Computed values

* WO2 + S⁻ channel of DEA to gaseous WO2S: ωB97M-V//ωB97X-D3(BJ) (remark: not checked against measurements; spin-contaminated) reaction threshold energy from thermochemistry at 0 K 2.18 eV